Calculated properties

We ran PBEsol ΔSCF on r²SCAN+rVV10 geometries on a surface Ru atom (bonded to 9 Ru, and to 2 C and Ru of the adsorbate; 0.2 Å above the adsorbate-free surface's top heavy atom) beside reacted RuCp2 (split into C10H9Ru (on Ru) and H (on Ru)) on clean Ru(0001) (coverage 0.99 per nm²) (remark: its lab check passed, but had no case like this; other products may be lower) and found that its core-level Ru 3d5/2 binding energy (from the Fermi level, calibrated to one measured line) is 279.95 eV and its core-level Ru 3d5/2 binding-energy shift (relative to the substrate's own line) is -0.05 eV.